Within DFT (PBEsol), ferroelectric lithium metaniobate (+2.25% shear, axes [0001] and [11-20]) is found to have an energy relative to the unstrained cell of 0.994 meV/atom and a shear stress of 1.353 GPa.
Mg2Al in #63 was studied in DFT (r2SCAN), where its volume equals 20 Å³ per atom.
Cd6SnS3Se4 in #8 ((001)-plane biaxial strain: +1%) was studied in DFT (r2SCAN), where its longest distance from Se to its first shell of neighbours equals 2.984 Å and its strain normal to the (001) plane equals -0.857 %.
Within DFT (r2SCAN), Rb3TaSeTe3 in #8 (ordered, space group Cm, 47% unlike pairs) is found to have a hole mass (harmonic mean over directions) of 1.281 m_e.
Experimentally, CaZnC2O6 (R-3) has a refractive index of 1.55 (minrecordite, at 589 nm, along c). Within DFT (r2SCAN), minrecordite CaZnC2O6 is found to have a lowest optical phonon at the zone centre (negative if imaginary) of 132.8 cm⁻¹, a mean electronic relative permittivity of 2.905, a long-wavelength refractive index (mean over directions) of 1.704 and a birefringence (extraordinary less ordinary index) of -0.200.
Ag2CuPS4 in #39 was studied in DFT (r2SCAN), where its calculated band gap equals 1.5 eV.
MgBeZn2Se4 in #5 was studied in hybrid DFT (HSE06), where its energy relative to the I-42m order equals 7.814 meV/atom.
1T-vanadium(IV) sulfide was studied in vdW-DF-cx, where its calculated band gap equals 0.0 eV.
Within DFT (r2SCAN), Ni4Au2CuAgPb8 in #12 is found to have a lattice constant a of 10.64 Å, a lattice constant b of 8.610 Å, a lattice constant c of 9.115 Å, a density of 12.01 g/cm³, a mean distance to the nearest neighbour of 2.665 Å and a β of the conventional cell of 125.6 °.
zinc gallium sulfide in #164 (at 8 gigapascals) was studied in rev-vdW-DF2, where its mean electron mass equals 0.44 electron masses.
Within GLLB-SC, PbZn3SSe3 in #25 is found to have a mean electron mass of 0.31 electron masses.
Within rVV10, C8H16N2O8S2 in #2 (remark: doubtful: the cell isn't fully relaxed) is found to have a calculated band gap of 3.2 eV.